DFT results

According to HSE06 (relaxed in HSE06), the F-for-O substitution in amorphous In-Zn oxide with 1 In to every 2 Zn (originally four-coordinate O site, 2.02 Å to Zn, 2.09 Å to In, 2.13 Å to In, 2.22 Å to Zn) (remark: a learned potential made the glass; not checked against measurements; one site in one model; may include the glass's own relaxation; the ion has left its site, so it's more like an interstitial near a neutral vacancy) has a transition level below conduction band (+1/-1) of -0.17 eV. According to PBEsol + Boltzmann transport with a constant mean free path, tetragonal MgPt<sub>5</sub>P (space group P4/mmm) (r²SCAN geometry) (remark: the same calculation in r2SCAN missed its lab check) has an apparent carrier density from the size of the mean Hall coefficient at 295 K of 1.45 ×10²² cm⁻³ and a Hall mobility at 295 K per nm of mean free path of 2.87 cm²/(V s). At the scalar-relativistic LDA level, the isolated neutral Li–Ti diatomic system (b = 0 trajectory on the lowest electronic state found, as a function of relative translational energy) (remark: not checked against measurements) shows a distance of closest approach (at 1 eV) of 1.627 Å, a distance of closest approach (at 3 eV) of 1.383 Å, a distance of closest approach (at 10 eV) of 1.111 Å, a distance of closest approach (at 30 eV) of 0.883 Å, a distance of closest approach (at 100 eV) of 0.622 Å and a distance of closest approach (at 300 eV) of 0.4165 Å. At the LAK on r²SCAN geometries level, a Zn atom (bonded to 4 O; 3.72 Å from the defect) at an O vacancy (charge +2; the missing O was bonded to 4 In; nearest metals In at 1.7 Å, In at 2.1 Å, In at 2.3 Å, In at 2.5 Å and Zn at 3.2 Å) in a-In–Ga–Zn–O with cation ratio In:Ga:Zn = 5:1:6 (remark: such values missed their lab check; a learned potential made the glass; includes a lasting rearrangement of the glass) shows a quadrupole coupling C_Q of ⁶⁷Zn of 23.9 MHz. At the harmonic transition-state theory on RPBE//rev-vdW-DF2 level, SiHI<sub>3</sub>(ads) → SiI<sub>3</sub>(ads) + H(ads) on Si-terminated CoSi<sub>2</sub>(111) (remark: the saddle is mainly another motion than the bond's breaking; the reactant is unbound in this method, so this means little) shows a log10 of the forward rate constant in s⁻¹ (200 °C) of 8.8, a log10 of the forward rate constant in s⁻¹ (300 °C) of 9.5 and a log10 of the forward rate constant in s⁻¹ (400 °C) of 10.0. At the HSE06 on r²SCAN geometries level, an In atom (bonded to 5 O; 2.00 Å from the defect) at an O vacancy (charge +2; the missing O was bonded to 1 In and 3 Zn; nearest metals In at 2.0 Å, Zn at 2.4 Å, Zn at 2.4 Å, Zn at 2.5 Å and Zn at 3.1 Å) in a-In–Ga–Zn–O with cation ratio In:Ga:Zn = 1:1:4 (remark: such values missed their lab check, which had only other elements; a learned potential made the glass) shows a quadrupole coupling C_Q of ¹¹⁵In of 111 MHz. According to ωB97X-D3(BJ), gaseous MoCl5(OMe2)⁻ (triplet, anion of: pentachloro(dimethyl ether)molybdenum) has a Hirshfeld charge on the Mo atom of 0.53 e, a least positive Hirshfeld charge on one Cl atom of -0.36 e, a most positive Hirshfeld charge on one Cl atom of -0.24 e, a Hirshfeld charge on the dimethyl ether ligand of 0.04 e, a Hirshfeld spin population on the Mo atom of 1.64 and a lowest Hirshfeld spin population on one Cl atom of 0.04. At the optB88-vdW//rev-vdW-DF2 level, Ni/Si-terminated NiSi(111) with adsorbed SiF<sub>2</sub>I<sub>2</sub> (remark: the same calculation in rev-vdW-DF2 missed its lab check) shows an adsorption energy (negative if bound) of -0.66 eV and a formation energy (against HF(g), SiH4(g), HI(g) and H2(g)) of -4.56 eV. At the LAK on r²SCAN geometries level, an O atom (bonded to 1 In, 1 Ga and 1 Zn at 1.84 to 2.17 Å) (the lower in coupling of 2 such) in amorphous In-Ga-Zn oxide (In:Ga:Zn = 1:1:2) (defect-free, quenched sample 1) (remark: such values missed their lab check; a learned potential made the glass) shows a quadrupole coupling C_Q of ¹⁷O of 4.32 MHz. According to PBEsol ΔSCF on r²SCAN+rVV10 geometries, a surface Ga atom (bonded to 4 O, and to N of the adsorbate; 0.8 Å below the adsorbate-free surface's top heavy atom) beside reacted Sn(NMe2)4 (turned into C8H25N4Sn (with H from the slab, on Ga and O)) on amorphous InGaZnO4 with 6.9 OH per nm² (coverage 0.86 per nm²) (remark: its lab check passed, but had no case like this; one small patch, and a learned potential made the glass; the surface is metastable, as it has a lower form; other products may be lower) has a core-level Ga 2p3/2 binding-energy shift (relative to the substrate's own line) of 0.35 eV. At the r²SCAN ΔSCF on r²SCAN+rVV10 geometries level, a surface Ru atom (bonded to H and 9 Ru; level with the adsorbate-free surface's top heavy atom; one of 3 alike) beside the adsorbed product of the step N2H4 → NHNH2* + H* (N2H4 dissociates at a bond to H) on adsorbate-free Ru(0001) (0.99 nm⁻² coverage) (remark: the product may have lower forms) shows a core-level Ru 3d5/2 binding energy (from the Fermi level, calibrated to one measured line) of 279.69 eV, a core-level Ru 3d5/2 binding-energy shift (relative to the substrate's own line) of -0.30 eV, an initial-state part of the Ru 3d5/2 shift (relative to the substrate's own line) of -0.23 eV and a final-state (screening) part of the Ru 3d5/2 shift (relative to the substrate's own line) of -0.07 eV. At the HSE06 (partly with r²SCAN force constants) + T-matrix and Boltzmann transport level, Au on a lattice site in cubic diamond (carbon) (neutral defect with 3 unpaired electrons, concentration 1 × 10²⁰ cm⁻³) (remark: the same calculation in r2SCAN missed its lab check; leaves out scattering by the defect's spin or reorientation; from a small supercell, whose images affect the defect strongly) shows a mean phonon-defect scattering rate from the mass change alone (4 THz) of 31 ns⁻¹, a mean phonon-defect scattering rate from the mass change alone (6 THz) of 1600 ns⁻¹, a mean phonon-defect scattering rate from the mass change alone (8 THz) of 230 ns⁻¹, a mean phonon-defect scattering rate from the mass change alone (12 THz) of 75 ns⁻¹, a mean phonon-defect scattering rate from the mass change alone (16 THz) of 55 ns⁻¹ and a mean phonon-defect scattering rate from the mass change alone (24 THz) of 75 ns⁻¹. At the HSE06 (partly with r²SCAN force constants) + T-matrix and Boltzmann transport level, a F atom occupying an As lattice site in cubic boron arsenide (q = -1, spin 1/2, with off-center relaxation of F, defects at 1×10²⁶ m⁻³, phonon-electron scattering omitted) (remark: the same calculation in r2SCAN missed its lab check on dopants that give free carriers; leaves out scattering by the defect's spin or reorientation) shows a reduction of the lattice thermal conductivity at 300 K of 93 % and an added thermal resistivity at 300 K of 8.5 m K/kW. According to hybrid DFT (HSE06), a Mg atom occupying a Hf lattice site in monoclinic HZO (HfZrO<sub>4</sub>) (space group P2<sub>1</sub>) (alloy with ordered site occupancies) (remark: the host's gap may be too narrow) has a transition level above valence band (0/-2) of 1.41 eV and a transition level below conduction band (0/-2) of 4.33 eV. At the PBE0-D3(BJ)//ωB97X-D3(BJ) level, the gas-phase dissociative electron attachment e⁻ + GaH2(SMe) → GaH2 + SMe⁻ (remark: not checked against measurements) shows a thermochemical threshold energy at 0 K of 1.79 eV. At the ωB97M-V//ωB97X-D3(BJ) level, gaseous MoCl5(SH) (name: pentachloro(sulfanyl)molybdenum) (remark: not checked against measurements; far from the other functionals) shows a vertical electron affinity of 4.42 eV, an adiabatic electron affinity of 4.83 eV and an anion vertical detachment energy of 5.08 eV. According to HSE06 ΔSCF on r²SCAN+rVV10 geometries, an S atom (in SH; bonded to H, and to Si of the surface) of reacted H2S (split into SH (on Si) and H (on Ge)) on bare Si0.5Ge0.5(100), with buckled dimers (p(2×2)) (coverage 0.82 per nm²) (remark: its lab check passed, but had no case like this; one random arrangement of the alloy; other products may be lower) has a core-level S 2p3/2 binding energy (from the vacuum level of the adsorbate-free surface, calibrated to one measured line) of 167.15 eV. According to r²SCAN+rVV10, a substrate-free ZrO<sub>2</sub> film with a thickness of 12 cation layers, cut parallel to the (001) plane of the polar Pca21 crystal (P ∥ c, F⁻(ads) on the P+ face and substitutional F_O on the P− face, 1 of each per 27 Å² cell) (remark: not checked against measurements) has a mean bond length in cation layer 7 (counted from the polarization's positive face) of 2.149 Å, a mean bond length in cation layer 8 (counted from the polarization's positive face) of 2.149 Å, a mean bond length in cation layer 9 (counted from the polarization's positive face) of 2.149 Å, a mean bond length in cation layer 10 (counted from the polarization's positive face) of 2.149 Å, a mean bond length in cation layer 11 (counted from the polarization's positive face) of 2.149 Å and a mean bond length in cation layer 12 (counted from the polarization's positive face) of 2.101 Å. According to rev-vdW-DF2, the reaction CHNH* → CNH* + H* on Al/Ni-terminated NiAl(110) (remark: this method missed its lab check) has an activation barrier from the adsorbed reactant of 0.99 eV. At the transition-state theory on rev-vdW-DF2//r²SCAN+rVV10 level, tricarbonyl(trimethylenemethane)ruthenium adsorbed on amorphous Al<sub>2</sub>O<sub>3</sub> surface with an OH density of 7.2 nm⁻² (1.11 nm² surface unit cell) (remark: not checked against measurements; one patch of a glass that a learned potential made; the slab has a lower form) shows a Arrhenius activation energy of molecular desorption (250 °C) of 0.56 eV, a log10 of the rate constant of molecular desorption in s⁻¹ (150 °C) of 10.7, a log10 of the rate constant of molecular desorption in s⁻¹ (250 °C) of 12.0 and a log10 of the rate constant of molecular desorption in s⁻¹ (350 °C) of 12.9. At the HSE06-D3(BJ)//r²SCAN+rVV10 level, the reaction Ru(tmm)(CO)3 → Ru(tmm)(CO)2* + CO (Ru(tmm)(CO)3 = tricarbonyl(trimethylenemethane)ruthenium) at a full inhibitor layer of octylphosphonic acid (bound by OctPO3H2 + OH* → PC8H18O3* + H2O; 0.7 per nm²) on SiOCH model surface of methylated a-SiO<sub>2</sub> (2.8 Si-CH<sub>3</sub>/nm², 1.4 OH/nm²) (1.45 nm² surface unit cell) (remark: not checked against measurements; a spectator ligand has slipped on or left its metal; from a constrained structure, not a true saddle; one patch of a glass that a learned potential made; the constraint may raise the top; the slab may have a lower form; the true top may be higher) shows a transition-state energy (relative to the separated reactants) of 1.77 eV, an activation barrier (from the adsorbed state) of 2.48 eV and a shift of the transition-state energy by the inhibitor (inhibited less uninhibited surface, each at its best site) of 0.61 eV. According to PW6B95-D3(BJ)//ωB97X-D3(BJ), the product complex of the gas-phase reaction Al(CH3CH(CH3)O)(CH3)2 + SiH3OH → Al(OSiH3)(CH3)2 + CH3CH(CH3)OH (singlet; second reactant: a molecular model of a lone silanol, in its smallest model; surface modeled: silica) (remark: not checked against measurements) has an enthalpy at 298 K relative to the separated reactants of -118.3 kJ/mol. According to r²SCAN+rVV10, MoCl5 adsorbed on a full inhibitor layer of methanesulfonic acid (bound by MeSO3H + NH2* → CH3SO3* + NH3; 3.4 per nm²) on amorphous Si3N4 with 4.3 NH2 and 4.3 NH per nm² (1.16 nm² cell) (remark: not checked against measurements; one patch of a glass that a learned potential made; the slab has a lower form) has a molecular adsorption energy (negative if bound) of -0.82 eV. At the B3LYP-D4/C-PCM level, the second transition state (TS2) on the pathway in which OH⁻ attacks Si(OH)<sub>3</sub>-OSi(OH)<sub>3</sub> (a cluster representing SiO<sub>2</sub>) in water and breaks its Si–O bond (3 further explicit waters, etchant at 1 mol/L, associative path; at this point: Si-O breaks) shows a Si-O distance (bond to the leaving group) of 2.236 Å and a magnitude of the imaginary frequency of 171 cm-1. At the ωB97X-D3(BJ) level, gaseous HC3N⁺ (doublet, cation of: cyanoacetylene) shows a Hirshfeld charge on the CH group of 0.49 e, a least positive Hirshfeld charge on one C atom that bears no H of 0.17 e, a most positive Hirshfeld charge on one C atom that bears no H of 0.24 e, a Hirshfeld charge on the N atom of 0.10 e, a Hirshfeld spin population on the CH group of 0.41 and a lowest Hirshfeld spin population on one C atom that bears no H of 0.01. According to DFT (r2SCAN), an O atom (bonded to 2 In and 1 Ga; 2.34 Å from the defect) at interstitial H (charge +1; as a hydroxyl; nearest metals Ga at 2.4 Å, In at 2.7 Å, Ga at 2.8 Å, Ga at 3.0 Å and In at 3.2 Å) in In-Ga-O in the amorphous phase (In:Ga at. ratio 2:1) (remark: not checked against measurements; a learned potential made the glass; without the cell's charged background, about 0.2 eV higher per unit of positive charge; with the core hole its sign may differ) has an initial-state O 1s binding-energy shift (relative to its element's mean in the defect-free film) of -0.06 eV and an initial-state O 1s binding-energy shift (relative to the same atom without the defect) of 0.13 eV. At the hybrid DFT (HSE06) level, Ca on Si's site in 4H-SiC (space group P63mc) (in its lowest form at each charge) (remark: not checked against measurements) shows a lowest principal value of the elastic dipole (positive if it expands the crystal) (charge -2, Fermi level at the valence band top) of 21.4 eV, a middle principal value of the elastic dipole (positive if it expands the crystal) (charge -2, Fermi level at the valence band top) of 21.4 eV and a highest principal value of the elastic dipole (positive if it expands the crystal) (charge -2, Fermi level at the valence band top) of 22.7 eV. According to r²SCAN+rVV10, B-substituted AlN in the layered hexagonal phase, kept flat, with B at 4.17% cation-site occupancy (0% biaxial strain relative to the wurtzite phase's (0001) plane, one Al<sub>46</sub>B<sub>2</sub>N<sub>48</sub> SQS cell) has an effective coordination number of Al of 3.5, a mean bond length of Al of 1.818 Å, an effective coordination number of B of 3.0, a mean bond length of B of 1.496 Å, an effective coordination number of N of 3.3 and a mean bond length of N of 1.785 Å. At the r²SCAN ΔSCF on r²SCAN+rVV10 geometries level, an O atom (bonded to H and C, and to Si of the surface) of intact adsorbed MeOH on Si(100)-p(2×2) (clean, buckled dimers) (0.85 nm⁻² coverage) shows a core-level O 1s binding energy (from the vacuum level of the adsorbate-free surface, calibrated to one measured line) of 540.05 eV. At the hybrid DFT (HSE06) level, a B self-interstitial in c-boron nitride (charge 0, spin 1/2, about C2v symmetry, nucleus: B with 4 N at 1.52 to 1.57 Å, 4.51 Å from the atom with the most spin, mean of 4 alike) (remark: in a test radical the isotropic part was over 25% off the all-electron value) shows a principal ¹¹B hyperfine value (smallest in size) of 4.42 MHz, a principal ¹¹B hyperfine value (middle in size) of 4.64 MHz, a principal ¹¹B hyperfine value (largest in size) of 6.61 MHz and a core-polarization part of the isotropic ¹¹B hyperfine coupling of -0.34 MHz. At the ωB97M-V//r²SCAN+rVV10 level, the reaction Zn(C2H5)* + F* + C2H6(g) → Zn(C2H5)2* + HF(g) at a top Zn atom (originally bonded to 5 F) on ZnF<sub>2</sub> (110) (surface unit cell of 1.65 nm²) (remark: not checked against measurements; a state may be metastable) shows a reaction energy of the ligand's uptake of 2.99 eV. According to r²SCAN on r²SCAN+rVV10 geometries, a C atom (bonded to 3 H and O) of gaseous methanol (MeOH) (isolated molecular species) has a Bader charge of C (ground state) of 0.50 e and a Bader charge of C (with the core hole, counting its charge) of -0.57 e.